Relaxed structures from a DFT study of Li on Ga's site at the threading edge (a-type) dislocation in GaN (P63mc)

They can include metastable forms and reference structures, such as a clean host or a free molecule. Learned potentials proposed many of the starting structures, and made any amorphous part.

The defect in the dipole's cell (Ga339LiN340, charge -2), relaxed in r2SCAN:
680
Lattice="27.1075 0 -0.0001 1.6682 27.6389 -0.0003 0 0 10.3674" pbc="T T T"
Ga 22.84 0.232 0
Ga 16.117 0.287 0.001
Ga 26.234 0.375 -0.001
Ga 12.719 0.479 0
Ga 2.537 0.551 -0.001
Ga 5.941 0.693 -0.001
Ga 9.314 0.666 0
Ga 17.84 2.931 -0.001
Ga 14.496 3.059 -0.001
Ga 11.095 3.264 -0.001
Ga 7.633 3.455 0
Ga 18.028 8.418 -0.001
Ga 14.935 8.547 0
Ga 11.921 8.754 0
Ga 7.614 17.425 -0.001
Ga 10.705 17.378 -0.001
Ga 9.194 20.175 -0.001
Ga 21.171 19.266 0.087
Li 21.094 22.392 0.057
N 18.026 8.425 1.948
N 21.159 8.379 1.947
N 24.298 8.428 1.947
N 14.93 8.561 1.948
N 27.405 8.57 1.946
N 3.32 8.795 1.938
N 11.913 8.777 1.941
N 6.136 9.193 1.89
N 9.096 9.174 1.893
N 19.626 11.173 1.937
N 22.694 11.17 1.936
N 16.586 11.304 1.94
N 25.742 11.3 1.938
N 1.629 11.53 1.938
N 13.597 11.526 1.94
N 4.563 11.826 1.924
N 10.667 11.816 1.926
N 7.619 11.94 1.921
N 21.16 13.916 1.921
N 18.144 14.029 1.927
N 24.181 14.014 1.925
N 15.174 14.282 1.938
N 27.154 14.272 1.935
N 3.024 14.52 1.934
N 12.201 14.52 1.936
N 6.073 14.657 1.934
N 9.158 14.657 1.935
N 19.675 16.71 1.902
N 22.649 16.688 1.898
N 16.748 17.032 1.932
N 25.576 17.009 1.928
N 1.462 17.239 1.935
N 13.757 17.252 1.937
N 4.518 17.382 1.939
N 7.615 17.431 1.941
N 10.708 17.388 1.941
N 21.172 19.47 1.895
N 23.907 19.746 1.917
N 18.417 19.774 1.923
N 26.901 19.945 1.928
N 15.416 19.974 1.932
N 2.889 20.085 1.94
N 12.33 20.106 1.943
N 6.034 20.165 1.945
N 9.192 20.173 1.946
N 19.481 0.169 1.966
N 22.843 0.207 1.968
N 16.114 0.264 1.97
N 26.24 0.348 1.963
N 2.539 0.521 1.964
N 12.714 0.455 1.967
N 9.311 0.648 1.971
N 5.941 0.673 1.97
N 17.838 2.918 1.964
N 21.154 2.889 1.963
N 14.493 3.038 1.966
N 24.487 2.95 1.963
N 0.753 3.086 1.963
N 11.092 3.238 1.97
N 4.169 3.273 1.968
N 7.633 3.448 1.983
N 19.528 5.624 1.958
N 22.788 5.631 1.957
N 16.263 5.697 1.961
N 26.07 5.717 1.959
N 2.288 5.877 1.963
N 12.96 5.851 1.966
N 5.703 6.149 1.974
N 9.556 6.123 1.977
N 17.551 22.539 1.964
N 24.733 22.499 1.96
N 14.175 22.748 1.956
N 28.129 22.697 1.952
N 4.335 22.833 1.953
N 7.613 22.893 1.955
N 10.883 22.865 1.955
N 19.431 25.113 1.977
N 22.85 25.085 1.976
N 16.001 25.319 1.964
N 26.286 25.25 1.961
N 2.58 25.427 1.958
N 12.616 25.512 1.962
N 5.945 25.565 1.961
N 9.278 25.599 1.962
N 21.134 22.29 2.163
Ga 19.714 18.532 2.544
Ga 22.615 18.503 2.54
Ga 19.293 21.509 2.549
Ga 22.976 21.47 2.546
Ga 19.49 2.008 2.592
Ga 22.827 2.044 2.593
Ga 16.147 2.102 2.594
Ga 26.197 2.178 2.593
Ga 12.76 2.294 2.596
Ga 2.494 2.357 2.595
Ga 5.926 2.53 2.598
Ga 9.335 2.505 2.599
Ga 21.157 4.725 2.592
Ga 17.88 4.754 2.593
Ga 24.445 4.785 2.592
Ga 0.661 4.917 2.592
Ga 14.578 4.873 2.594
Ga 4.055 5.108 2.597
Ga 11.204 5.075 2.599
Ga 7.643 5.311 2.636
Ga 16.432 7.534 2.594
Ga 19.578 7.461 2.593
Ga 22.742 7.468 2.592
Ga 25.898 7.551 2.593
Ga 1.901 7.697 2.594
Ga 13.333 7.675 2.596
Ga 4.912 7.908 2.594
Ga 10.32 7.888 2.597
Ga 21.16 10.213 2.59
Ga 18.07 10.261 2.592
Ga 24.253 10.264 2.591
Ga 15.023 10.403 2.593
Ga 27.309 10.41 2.591
Ga 3.198 10.635 2.589
Ga 12.032 10.621 2.59
Ga 6.115 10.982 2.589
Ga 9.115 10.969 2.59
Ga 19.624 12.999 2.584
Ga 22.694 12.997 2.583
Ga 16.592 13.141 2.587
Ga 25.735 13.135 2.585
Ga 1.609 13.377 2.586
Ga 13.616 13.375 2.588
Ga 4.581 13.639 2.59
Ga 10.647 13.632 2.591
Ga 7.616 13.741 2.591
Ga 21.157 15.729 2.571
Ga 24.192 15.839 2.573
Ga 18.131 15.858 2.575
Ga 15.19 16.135 2.584
Ga 27.138 16.123 2.582
Ga 3.023 16.351 2.588
Ga 12.2 16.353 2.589
Ga 6.076 16.478 2.591
Ga 9.153 16.478 2.591
Ga 16.861 18.893 2.578
Ga 25.46 18.866 2.574
Ga 1.372 19.079 2.583
Ga 13.844 19.094 2.585
Ga 4.477 19.214 2.587
Ga 10.748 19.221 2.589
Ga 7.615 19.262 2.589
Ga 15.815 21.785 2.569
Ga 26.479 21.75 2.565
Ga 2.707 21.91 2.58
Ga 12.504 21.935 2.583
Ga 5.986 21.997 2.585
Ga 9.242 22.006 2.586
Ga 21.137 24.142 2.594
Ga 24.594 24.319 2.575
Ga 17.683 24.364 2.577
Ga 28.018 24.52 2.582
Ga 14.276 24.579 2.584
Ga 4.286 24.665 2.586
Ga 7.617 24.73 2.588
Ga 10.932 24.702 2.587
Ga 22.829 26.928 2.589
Ga 19.456 26.957 2.59
Ga 26.231 27.079 2.59
Ga 16.053 27.154 2.591
Ga 2.533 27.257 2.59
Ga 5.932 27.407 2.591
Ga 9.29 27.445 2.592
Ga 12.652 27.354 2.591
Ga 7.611 8.454 2.72
N 24.445 4.807 4.55
N 16.438 7.531 4.54
N 19.58 7.464 4.54
N 22.741 7.471 4.54
N 25.892 7.551 4.538
N 1.882 7.687 4.533
N 13.35 7.664 4.536
N 4.876 7.883 4.523
N 10.354 7.862 4.527
N 7.608 8.161 4.513
N 18.064 10.247 4.533
N 21.16 10.203 4.532
N 24.259 10.251 4.532
N 15.014 10.383 4.534
N 27.318 10.391 4.532
N 3.208 10.615 4.529
N 12.021 10.599 4.531
N 6.13 10.939 4.507
N 9.099 10.924 4.509
N 19.616 12.978 4.521
N 22.702 12.976 4.521
N 16.573 13.115 4.526
N 25.754 13.109 4.524
N 13.597 13.348 4.531
N 1.628 13.351 4.529
N 4.598 13.614 4.523
N 10.63 13.605 4.525
N 7.616 13.718 4.521
N 21.156 15.696 4.501
N 18.109 15.822 4.509
N 24.214 15.804 4.505
N 15.173 16.104 4.527
N 27.155 16.093 4.524
N 3.038 16.329 4.529
N 12.186 16.329 4.531
N 6.082 16.462 4.53
N 9.147 16.462 4.531
N 22.642 18.44 4.456
N 19.68 18.467 4.462
N 25.47 18.828 4.514
N 16.851 18.854 4.52
N 1.38 19.059 4.53
N 13.836 19.072 4.533
N 4.481 19.204 4.536
N 10.744 19.21 4.537
N 7.615 19.255 4.538
N 15.788 21.789 4.543
N 26.507 21.757 4.539
N 2.715 21.92 4.544
N 12.496 21.941 4.546
N 5.988 22.005 4.545
N 9.241 22.013 4.546
N 24.61 24.37 4.55
N 28.029 24.556 4.548
N 4.292 24.692 4.55
N 19.49 2.044 4.558
N 16.142 2.138 4.559
N 22.832 2.079 4.556
N 26.201 2.215 4.554
N 12.754 2.329 4.561
N 2.497 2.392 4.558
N 9.329 2.532 4.569
N 5.927 2.556 4.568
N 21.159 4.746 4.55
N 17.881 4.775 4.552
N 0.656 4.941 4.551
N 14.582 4.895 4.554
N 4.051 5.136 4.561
N 11.205 5.101 4.563
N 7.637 5.324 4.595
N 19.174 21.516 4.562
N 23.107 21.476 4.557
N 21.132 24.234 4.598
N 17.664 24.412 4.552
N 14.264 24.609 4.551
N 10.927 24.723 4.551
N 7.618 24.75 4.551
N 19.449 27.008 4.562
N 22.834 26.978 4.562
N 26.24 27.122 4.555
N 16.042 27.195 4.558
N 2.541 27.296 4.554
N 5.936 27.437 4.557
N 12.643 27.385 4.559
N 9.288 27.47 4.559
Ga 19.48 0.185 5.188
Ga 22.836 0.226 5.184
Ga 16.12 0.282 5.185
Ga 26.233 0.374 5.183
Ga 12.72 0.478 5.184
Ga 2.536 0.55 5.183
Ga 5.941 0.692 5.183
Ga 9.315 0.665 5.183
Ga 17.841 2.931 5.184
Ga 21.153 2.903 5.184
Ga 24.483 2.969 5.182
Ga 0.748 3.112 5.182
Ga 14.498 3.056 5.183
Ga 4.167 3.304 5.182
Ga 11.095 3.264 5.183
Ga 7.633 3.454 5.184
Ga 19.53 5.63 5.182
Ga 22.785 5.639 5.181
Ga 16.271 5.702 5.18
Ga 26.063 5.726 5.179
Ga 2.279 5.886 5.174
Ga 12.97 5.856 5.176
Ga 9.558 6.144 5.173
Ga 5.705 6.175 5.171
Ga 18.028 8.418 5.183
Ga 21.159 8.376 5.182
Ga 24.296 8.424 5.182
Ga 14.936 8.547 5.184
Ga 27.399 8.558 5.182
Ga 3.31 8.774 5.181
Ga 11.922 8.754 5.183
Ga 6.165 9.137 5.161
Ga 9.064 9.117 5.163
Ga 19.623 11.164 5.181
Ga 22.697 11.162 5.18
Ga 16.578 11.289 5.182
Ga 25.749 11.287 5.18
Ga 1.636 11.512 5.179
Ga 13.589 11.506 5.18
Ga 4.581 11.8 5.177
Ga 10.648 11.788 5.178
Ga 7.618 11.917 5.176
Ga 21.159 13.905 5.175
Ga 18.132 14.015 5.177
Ga 24.192 14.002 5.176
Ga 15.162 14.265 5.177
Ga 27.166 14.257 5.175
Ga 3.038 14.502 5.18
Ga 12.187 14.5 5.181
Ga 6.079 14.644 5.181
Ga 9.152 14.643 5.182
Ga 19.663 16.685 5.169
Ga 22.66 16.666 5.166
Ga 16.745 17.021 5.171
Ga 25.578 17 5.168
Ga 1.463 17.226 5.178
Ga 13.755 17.237 5.18
Ga 4.519 17.374 5.182
Ga 7.614 17.426 5.183
Ga 10.707 17.378 5.183
Ga 23.868 19.732 5.157
Ga 18.453 19.759 5.167
Ga 26.873 19.939 5.174
Ga 15.443 19.965 5.178
Ga 2.875 20.085 5.179
Ga 12.343 20.103 5.181
Ga 6.031 20.168 5.182
Ga 9.196 20.174 5.182
Ga 21.108 22.347 5.222
Ga 24.716 22.521 5.167
Ga 17.564 22.562 5.174
Ga 28.111 22.717 5.172
Ga 14.192 22.763 5.175
Ga 4.327 22.85 5.178
Ga 7.614 22.907 5.18
Ga 10.892 22.878 5.18
Ga 19.435 25.136 5.198
Ga 22.841 25.106 5.198
Ga 16.015 25.339 5.182
Ga 26.269 25.273 5.181
Ga 2.57 25.454 5.18
Ga 12.625 25.53 5.181
Ga 5.943 25.586 5.181
Ga 9.281 25.617 5.182
Ga 21.17 19.198 5.284
N 22.844 0.207 7.149
N 26.241 0.348 7.146
N 2.54 0.521 7.147
N 17.839 2.917 7.148
N 21.154 2.888 7.147
N 14.493 3.038 7.149
N 24.487 2.95 7.146
N 0.753 3.086 7.147
N 19.528 5.624 7.142
N 22.788 5.631 7.141
N 16.264 5.697 7.144
N 26.07 5.717 7.142
N 2.288 5.877 7.147
N 12.959 5.851 7.149
N 18.026 8.425 7.132
N 21.159 8.379 7.131
N 24.298 8.429 7.131
N 14.93 8.561 7.132
N 27.405 8.57 7.13
N 3.32 8.795 7.121
N 11.913 8.777 7.125
N 6.136 9.193 7.074
N 9.096 9.174 7.077
N 19.627 11.173 7.121
N 22.694 11.171 7.12
N 16.586 11.304 7.123
N 25.741 11.3 7.122
N 1.629 11.53 7.122
N 13.597 11.526 7.124
N 4.563 11.826 7.108
N 10.667 11.815 7.11
N 7.619 11.94 7.105
N 21.16 13.918 7.105
N 18.144 14.03 7.111
N 24.181 14.015 7.109
N 15.173 14.281 7.12
N 27.155 14.271 7.117
N 3.024 14.519 7.118
N 12.2 14.519 7.12
N 6.074 14.657 7.118
N 9.158 14.656 7.118
N 19.673 16.714 7.088
N 22.651 16.692 7.084
N 16.746 17.029 7.111
N 25.579 17.005 7.107
N 1.463 17.238 7.119
N 13.756 17.251 7.121
N 4.518 17.381 7.123
N 7.615 17.431 7.125
N 10.708 17.388 7.124
N 21.171 19.459 7.077
N 23.92 19.73 7.08
N 18.406 19.763 7.09
N 26.906 19.945 7.113
N 15.412 19.974 7.118
N 2.891 20.085 7.123
N 12.328 20.106 7.126
N 6.035 20.165 7.128
N 9.191 20.173 7.129
N 17.52 22.55 7.132
N 24.766 22.509 7.126
N 28.137 22.699 7.13
N 4.337 22.834 7.135
N 14.168 22.75 7.135
N 7.613 22.894 7.138
N 10.881 22.866 7.137
N 15.994 25.322 7.147
N 26.292 25.252 7.144
N 2.582 25.428 7.141
N 12.614 25.513 7.145
N 5.945 25.566 7.144
N 9.277 25.6 7.146
N 19.481 0.165 7.154
N 16.113 0.265 7.151
N 12.713 0.456 7.15
N 9.311 0.649 7.154
N 5.941 0.673 7.154
N 11.091 3.238 7.154
N 4.169 3.274 7.152
N 7.632 3.448 7.166
N 5.703 6.149 7.158
N 9.556 6.123 7.161
N 21.117 22.316 7.188
N 19.409 25.117 7.156
N 22.868 25.085 7.156
Ga 19.71 18.537 7.742
Ga 22.617 18.508 7.738
Ga 19.49 2.007 7.779
Ga 22.828 2.044 7.778
Ga 16.146 2.103 7.779
Ga 26.197 2.179 7.777
Ga 12.759 2.295 7.78
Ga 2.494 2.357 7.779
Ga 5.926 2.53 7.782
Ga 9.334 2.506 7.782
Ga 21.157 4.724 7.777
Ga 17.88 4.754 7.777
Ga 24.445 4.785 7.776
Ga 0.661 4.917 7.776
Ga 14.578 4.874 7.777
Ga 4.055 5.109 7.78
Ga 11.204 5.075 7.782
Ga 7.643 5.311 7.82
Ga 16.432 7.534 7.778
Ga 19.578 7.461 7.777
Ga 22.742 7.468 7.776
Ga 25.898 7.551 7.777
Ga 1.901 7.697 7.778
Ga 13.333 7.675 7.78
Ga 4.912 7.908 7.778
Ga 10.32 7.888 7.78
Ga 21.16 10.213 7.774
Ga 18.07 10.261 7.775
Ga 24.253 10.264 7.774
Ga 15.023 10.403 7.776
Ga 27.309 10.41 7.775
Ga 3.198 10.635 7.772
Ga 12.032 10.621 7.774
Ga 6.115 10.981 7.773
Ga 9.115 10.969 7.774
Ga 19.625 13.001 7.768
Ga 22.694 12.998 7.768
Ga 16.592 13.141 7.771
Ga 25.735 13.135 7.769
Ga 1.609 13.375 7.77
Ga 13.616 13.374 7.771
Ga 4.581 13.639 7.774
Ga 10.647 13.631 7.775
Ga 7.616 13.741 7.775
Ga 21.157 15.732 7.756
Ga 24.193 15.84 7.759
Ga 18.13 15.858 7.761
Ga 15.188 16.132 7.768
Ga 27.14 16.119 7.765
Ga 3.025 16.35 7.772
Ga 12.199 16.352 7.773
Ga 6.076 16.478 7.774
Ga 9.153 16.478 7.775
Ga 16.851 18.885 7.764
Ga 25.472 18.855 7.76
Ga 1.377 19.078 7.768
Ga 13.839 19.093 7.771
Ga 4.478 19.213 7.771
Ga 10.747 19.221 7.773
Ga 7.615 19.262 7.773
Ga 23.142 21.449 7.789
Ga 19.16 21.497 7.793
Ga 15.792 21.786 7.764
Ga 26.506 21.75 7.76
Ga 2.713 21.911 7.764
Ga 12.498 21.936 7.766
Ga 5.987 21.997 7.769
Ga 9.241 22.006 7.77
Ga 21.132 24.171 7.828
Ga 24.606 24.326 7.775
Ga 17.67 24.371 7.776
Ga 28.023 24.522 7.768
Ga 14.271 24.581 7.77
Ga 4.287 24.666 7.77
Ga 7.617 24.73 7.772
Ga 10.93 24.702 7.771
Ga 22.833 26.927 7.787
Ga 19.451 26.958 7.788
Ga 26.233 27.081 7.775
Ga 16.051 27.157 7.776
Ga 2.534 27.258 7.774
Ga 5.932 27.407 7.774
Ga 9.29 27.445 7.775
Ga 12.65 27.355 7.775
Ga 7.611 8.454 7.903
N 19.49 2.048 9.742
N 16.137 2.145 9.742
N 22.837 2.087 9.74
N 26.203 2.217 9.738
N 12.752 2.331 9.745
N 2.498 2.393 9.742
N 21.159 4.748 9.734
N 17.881 4.777 9.735
N 24.447 4.81 9.733
N 0.657 4.942 9.735
N 14.58 4.898 9.738
N 4.051 5.136 9.744
N 11.204 5.102 9.747
N 16.438 7.531 9.723
N 19.58 7.464 9.724
N 22.742 7.472 9.723
N 25.892 7.552 9.721
N 1.883 7.687 9.717
N 13.349 7.665 9.72
N 4.877 7.882 9.707
N 10.353 7.862 9.71
N 7.608 8.16 9.696
N 18.064 10.247 9.717
N 21.16 10.203 9.716
N 24.259 10.252 9.716
N 15.014 10.383 9.718
N 27.318 10.391 9.715
N 3.208 10.613 9.712
N 12.02 10.598 9.715
N 6.13 10.939 9.691
N 9.099 10.924 9.693
N 19.616 12.979 9.705
N 22.701 12.977 9.704
N 16.574 13.115 9.71
N 25.753 13.109 9.708
N 1.63 13.347 9.712
N 13.595 13.344 9.714
N 4.598 13.613 9.707
N 10.629 13.604 9.708
N 7.616 13.717 9.704
N 21.156 15.697 9.684
N 18.111 15.824 9.694
N 24.212 15.806 9.691
N 15.166 16.094 9.711
N 27.162 16.082 9.707
N 3.041 16.327 9.713
N 12.183 16.327 9.715
N 6.083 16.461 9.714
N 9.146 16.461 9.714
N 19.683 18.48 9.656
N 22.64 18.452 9.65
N 16.822 18.826 9.702
N 25.501 18.798 9.696
N 1.392 19.055 9.714
N 13.824 19.069 9.717
N 4.486 19.203 9.719
N 10.74 19.209 9.721
N 7.615 19.254 9.721
N 23.299 21.409 9.705
N 18.993 21.455 9.711
N 15.744 21.791 9.731
N 26.551 21.758 9.727
N 2.729 21.92 9.727
N 12.483 21.941 9.729
N 5.991 22.006 9.729
N 9.238 22.013 9.729
N 17.658 24.415 9.743
N 21.131 24.356 9.733
N 24.615 24.371 9.741
N 14.259 24.612 9.736
N 28.034 24.558 9.733
N 4.294 24.693 9.734
N 10.925 24.724 9.735
N 7.618 24.751 9.735
N 26.244 27.126 9.739
N 16.037 27.198 9.742
N 2.543 27.298 9.737
N 5.937 27.438 9.741
N 12.64 27.387 9.742
N 9.287 27.472 9.742
N 9.328 2.533 9.753
N 5.927 2.556 9.752
N 7.637 5.324 9.779
N 19.431 27.031 9.751
N 22.852 27 9.75
Ga 6.165 9.137 10.345
Ga 9.064 9.117 10.347
Ga 19.668 16.697 10.349
Ga 22.655 16.676 10.347
Ga 23.913 19.716 10.345
Ga 18.412 19.75 10.348
Ga 19.48 0.181 10.362
Ga 21.155 2.903 10.366
Ga 24.485 2.972 10.366
Ga 0.748 3.112 10.366
Ga 4.168 3.304 10.365
Ga 19.53 5.63 10.365
Ga 22.786 5.639 10.364
Ga 16.27 5.702 10.364
Ga 26.063 5.727 10.362
Ga 2.279 5.887 10.358
Ga 12.969 5.857 10.36
Ga 9.557 6.144 10.357
Ga 5.705 6.175 10.355
Ga 21.159 8.376 10.366
Ga 24.296 8.424 10.365
Ga 27.399 8.559 10.366
Ga 3.31 8.773 10.365
Ga 19.623 11.164 10.364
Ga 22.697 11.163 10.364
Ga 16.578 11.289 10.365
Ga 25.749 11.287 10.364
Ga 1.638 11.51 10.363
Ga 13.588 11.504 10.364
Ga 4.581 11.8 10.36
Ga 10.648 11.788 10.361
Ga 7.618 11.916 10.36
Ga 21.159 13.907 10.358
Ga 18.133 14.017 10.36
Ga 24.191 14.003 10.359
Ga 15.159 14.259 10.361
Ga 27.169 14.252 10.36
Ga 3.038 14.501 10.363
Ga 12.186 14.499 10.364
Ga 6.079 14.644 10.365
Ga 9.152 14.643 10.365
Ga 16.736 17.009 10.358
Ga 25.588 16.986 10.355
Ga 1.466 17.223 10.361
Ga 13.753 17.234 10.363
Ga 4.521 17.373 10.366
Ga 26.885 19.937 10.354
Ga 15.432 19.963 10.357
Ga 2.881 20.086 10.363
Ga 12.337 20.104 10.365
Ga 6.032 20.168 10.366
Ga 17.547 22.548 10.357
Ga 24.738 22.51 10.357
Ga 28.128 22.718 10.36
Ga 14.175 22.764 10.362
Ga 4.333 22.851 10.363
Ga 7.614 22.908 10.364
Ga 10.886 22.879 10.364
Ga 19.471 25.129 10.362
Ga 22.804 25.1 10.362
Ga 16.018 25.339 10.365
Ga 26.267 25.273 10.364
Ga 2.572 25.456 10.364
Ga 12.623 25.532 10.365
Ga 5.944 25.588 10.365
Ga 9.281 25.618 10.366
